Within DFT (r2SCAN), tetragonal Ni$_{3}$RhGa$_{4}$ (space group I4/mmm, No. 139) is found to have a density of states at the Fermi level of 0.46 per eV per atom.

Within r2SCAN+rVV10 shifted to the HSE06 gap, AgClF2 (space group P-1) is found to have a n(589 nm) at 20° from c of 2.80, a RI at 589 nm (vibration direction 31° from a) of 1.67 and a n(589 nm, E nearly ⊥ ac) of 3.05.

Ga(IO3)3 (space group P63) was studied in DFT (r2SCAN), where its absolute value of eQV_zz/h at the iodine nucleus equals 929 MHz and its highest nuclear quadrupole resonance frequency of iodine equals 275 MHz.

tetragonal Pt$_{5}$TlAs (space group P4/mmm, No. 123) was studied in DFT (r2SCAN), where its E$_{form}$ equals -0.2 eV atom⁻¹.

Within DFT (r2SCAN), Ba3SrPd8 (space group R3m) is found to have an unscreened Drude plasma energy of 2.15 eV, a first (lowest) plasmon energy of 8.06 eV, an opaque-surface solar absorptance α$_{sol}$ of 50 %, a daylight transmission at 10 nm thickness of 23 %, an energy width ΔE of the hyperbolic window of 0.00 eV and an interband ε$_{2}$ averaged over 800–2500 nm of 19.

hexagonal Mg$_{3}$Ag$_{3}$Sn (space group P6$_{3}$/m, No. 176) was studied in DFT (r2SCAN), where its color coordinate L* equals 90, its CIE a* equals -1, its yellowness (b*) equals 0.00 and its chroma C* equals 1.

Within DFT (r2SCAN), orthorhombic ErMnGe (space group Pnma, No. 62) is found to have an average QTAIM atomic volume of Er of 16.6 Å3, an average QTAIM atomic volume of Mn of 16.2 Å3 and an average QTAIM atomic volume of Ge of 25.1 Å3.

monoclinic Sr$_{2}$Rh$_{2}$Cu$_{3}$ (space group C2/m, No. 12) was studied in DFT (r2SCAN), where its partial DOS of Sr 4d states at E$_{F}$ per eV and Sr atom equals 0.13, its partial DOS of Rh 4d states at E$_{F}$ per eV and Rh atom equals 0.61 and its partial DOS of Cu 3d states at E$_{F}$ per eV and Cu atom equals 0.14.

Within DFT (r2SCAN), tetragonal Fe$_{4}$CoB$_{2}$P (space group I4/mcm, No. 140) is found to have a ρλ product along the least favorable axis of 13.8 ×10⁻¹⁶ Ω m² and a spin polarization P of the electric current of 52 %.

Within DFT (r2SCAN), orthorhombic LaPd$_{2}$Zn$_{10}$ (space group Fmmm, No. 69) is found to have an average QTAIM atomic volume of La of 21.7 Å3, an average QTAIM atomic volume of Pd of 17.8 Å3 and an average QTAIM atomic volume of Zn of 15.2 Å3.

Within DFT (r2SCAN), C15 Laves phase GdRu2 (space group Fd-3m) is found to have an Im ε$_{inter}$ at ħω = 0.5 eV of 41, an Im ε$_{inter}$ at ħω = 0.75 eV of 39, an Im ε$_{inter}$ at ħω = 1 eV of 51, an Im ε$_{inter}$ at ħω = 1.25 eV of 53, an Im ε$_{inter}$ at ħω = 1.5 eV of 49 and an Im ε$_{inter}$ at ħω = 2 eV of 36.

hexagonal Eu(OH)Cl (space group P6$_{3}$mc, No. 186) was studied in DFT (r2SCAN), where its total magnetic moment per atom equals 1.8 μB per atom.